Calculated properties

According to DFT-r2SCAN, K3Mg2F7 (space group I4/mmm) has an elongation of the Wulff shape of 1, a flatness of the Wulff construction of 2.27, a dominant facet family's share of the equilibrium crystal shape (ECS) area of 55 %, a weighted surface energy γ̄ (Wulff shape) of 0.38 J/m2, a formation energy ΔEf for a 5 nm crystallite of -3.421 eV/atom and a sphericity of the Wulff shape of 0.76. At the the study of a molecule's splitting in DFT (r2SCAN, on a path from the gas that only a learned potential relaxed) level, the (101) facet of Ga1 Pd1 Sm1 (space group Pnma) (remark: on (101)) shows a dissociative adsorption barrier of gas-phase H2S (r2SCAN) of 0.00 eV. According to DFT-r2SCAN, Mn4Fe2Ga3 (space group P-3m1) has a B0 of 96 GPa. At the OFR2 level, Ge4 Hf5 (space group Pnma) shows a net magnetic moment μ of 0.00 μB/atom. At the DFT-r2SCAN level, Al1 O6 Sc3 (space group Ia-3) shows a hole self-trapping energy of 0.483 eV and a hole polaron level above the VBM of 1.57 eV. At the DFT-r2SCAN level, Sm3NbO7 (space group Cmcm) shows a mean atomic volume of 13.8 Å3/atom. At the DFT (LDA) level, ZrMoSi (space group Pnma) shows a shear modulus of 108 GPa and an elastic modulus (E) of 274 GPa. At the DFT-r2SCAN level, YPdPb (space group P-62m) shows a B0 of 92 GPa. According to RPBE, the (001) facet of B4 Ca1 Hf1 Ru6 (space group Pmmm) (remark: on the CaRu side of (001), next to Ca and Ru) has a RPBE energy barrier for N2 dissociation from the molecularly adsorbed state of 1.32 eV, a RPBE activation energy for N2 dissociation from the gas phase of 0.20 eV, a dissociative chemisorption energy of N2 with fragments on neighbouring sites at the RPBE level of -0.51 eV and a N2 dissociation TS energy (RPBE) of 0.198 eV. According to DFT-r2SCAN, Ru has a D_calc of 12.44 g/cc, a ΔE vs. competing phases of 1 meV per atom, a cohesive energy of 6.30 eV/atom and a N(EF) of 0.77 per eV per atom. In experiments on it, the density is 12370 kg/m³ (293 K) and the cohesive energy is 640 kJ/mol, or 6.63 eV per atom (standard atomization enthalpy). According to DFT-r2SCAN, Pr3Cu4Sn4 (space group Immm) (remark: 4f levels left out) has a computed electronic band gap of 0.00 eV. At the DFT-r2SCAN level, the (010) facet of Cu2 Si3 Zr2 (space group Cmcm) shows a surface energy of 1.14 J/m2. According to the study of a defect (r2SCAN+rVV10, against HSE06's band edges), a nitrogen dopant on a selenium site in Cd4 Se1 Te3 (space group Pmm2) has a defect formation energy (DFE) with EF at the center of the band gap, under defect-favoring growth conditions of 2.75 eV. At the DFT-r2SCAN level, Al2 C1 Te1 (space group I-42d) shows a D_calc of 4.31 g/cc, a ΔE vs. competing phases of 106 meV per atom and a cohesive energy of 4.53 eV/atom. At the DFT-r2SCAN level, Mn2Pt5Ge (space group Pbam) shows a mean E_vac for a set of vacancies of 0.88 eV. At the r2SCAN, against HSE06's band edges level, a carbon dopant on a phosphorus site in Al1 Ca3 Na3 P4 (space group P6_3mc) shows a donor level below the CBM of 1.66 eV, an acceptor ionization energy of 0.83 eV and a min(ET − EV, EC − ET) for the deepest defect level of 0.83 eV. According to r2SCAN+rVV10, Br2 C2 N2 O2 (space group P2_12_12_1) has a B0 of 11 GPa. At the DFT-HSE06 level, K1 O3 Ta1 (space group Pm-3m) shows a computed electronic band gap of 3.60 eV. As measured, it has a band gap of 3.62 eV (perovskite, cubic, 286 K, second of two analyses, Faraday effect). At the r2SCAN, harmonic level, Ge1 S2 (space group I-42d) shows a softest optical mode frequency at the Γ point (r2SCAN, negative for an unstable mode) of 102 cm^-1, a largest vibrational wavenumber at the Brillouin-zone centre (r2SCAN, LO shift omitted) of 404 cm^-1, a DFT (r2SCAN) frequency of the lowest-lying period-doubling lattice mode (imaginary taken as negative) of 45 cm^-1, a r2SCAN imaginary soft-mode frequency (most negative value, 0 if none) of 0 cm^-1, a highest phonon frequency calculated with r2SCAN of 420 cm^-1 and a mean phonon wavenumber at the r²SCAN level of 235 cm^-1. According to r2SCAN+rVV10, the (0001) surface of BaGa2O4 (space group P6322) (remark: from the mean of two faces 1.1 eV apart; about 0.3 eV more on a face of like energy; the crystal distorts in a learned potential) has a semi-local DFT electron affinity (EA) of 2.53 eV and an ionization potential (semilocal DFT) of 6.15 eV. At the DFT-r2SCAN level, Ce1 K1 Pd6 Se8 (space group Pm-3) shows an E_f of -0.77 eV/atom. At the the study of doping limits (r2SCAN+rVV10, against HSE06's band edges) level, Ag2 Ga2 Se3 Te1 (space group C2) shows an n-type doping limit (E_CBM − EF) of 0.447 eV and a p-type Fermi-level pinning energy above the valence-band maximum of -0.03 eV. At the HSE06, as a correction to r2SCAN+rVV10 level, the (110) facet of chalcopyrite LiGaTe2 (remark: about 0.3 eV less on a face of like energy) shows a HSE06 ionisation potential (IP) of 5.89 eV and an E_vac − E_CBM (HSE06, most stable face) of 3.39 eV. According to DFT-r2SCAN, Zr6Ga2C (space group P21/c) has a mean E_vac for a set of vacancies of 2.43 eV. At the r2SCAN+rVV10 level, the (01-12) facet of As1 Sc3 Te2 (space group R-3m) shows a WF of 3.76 eV. At the DFT-r2SCAN level, the (100) facet of D0a TiCu3 shows a WF of 4.64 eV. According to a calculation of effective masses (r2SCAN on HSE06's structure, without spin-orbit coupling), Al1 Ca1 La3 S7 (space group P6_3) has a splitting between the top two valence bands at the VBM of 0.00 eV. According to band alignment in G0W0 (on r2SCAN's bands), the (0001) facet of PbSb2O6-type CaSb2O6 has a quasiparticle ionisation energy (IE) from G_0W_0 of 7.40 eV, a G0W0 electron affinity of 1.82 eV, a G0W0 driving force for photocatalytic hydrogen evolution at pH 7 of 2.21 eV, an O₂/H₂O redox energy at pH 7 relative to the G0W0 quasiparticle VBM of 2.15 eV and a limiting overpotential available for splitting neutral water at the most stable facet from one-shot GW of 2.15 eV. At the DFT-r2SCAN level, Fe1 Ga2 Hf6 (space group P-62m) shows a D_calc of 12.19 g/cc, a ΔE vs. competing phases of 33 meV per atom, a cohesive energy of 5.71 eV/atom and a N(EF) of 1.00 per eV per atom. At the DFT-r2SCAN level, the aluminum interstitial in Ga1 N3 Zr4 (space group P6_3/mmc) (remark: with one Ga atom pushed out of its site, with the framework broken) shows a binding energy for single-Al insertion of -0.22 eV. At the DFT-r2SCAN level, the (210) facet of Au1 La1 (space group Pnma) shows an energy of hydrogen adsorption with the regularized-restored SCAN (r²SCAN) functional of -0.38 eV, an E_ads of CO (r2SCAN) of -1.51 eV and a r²SCAN adsorption energy difference ΔE_H − ΔE_CO of 1.13 eV. At the DFT-r2SCAN level, As2 In2 Sr1 (space group P6_3/mmc) shows a mean atomic volume of 28.5 Å3/atom.